crystal; case; theory; remark; result
amorphous InGaZnO4; "O atom (neighbours Ga at 1.93 Å (which has 5 O), Ga at 2.09 Å (5 O), In at 2.14 Å (5 O); H at 1.77 Å; 1.78 Å from the defect) at an O vacancy holding one H (charge 0; as H on metal; the missing O was bonded to 1 In, 1 Ga and 1 Zn; nearest metals Ga at 1.6 Å, In at 1.8 Å, Ga at 2.6 Å, Ga at 3.5 Å and Ga at 3.6 Å)"; r2SCAN meta-GGA; "a learned potential made the glass; the structure isn't a minimum in HSE06; this form is never the stable one in HSE06"; "net s spin on the atom (in its PAW sphere) 0.004 electrons; net p spin on the atom (in its PAW sphere) 0.057 electrons"
α-cristobalite SiO2 (101) with silanol number αOH = 4.9 nm⁻² (single silanols); reacted Ta(NMe2)5 (turned into C10H31N5Ta (with H from the slab, on O)), surface concentration Γ = 0.61 nm⁻²; r2SCAN on r2SCAN+rVV10 geometries; other products may be lower; shift of the vacuum level by the adsorbate (relative to the adsorbate-free surface) -0.81 eV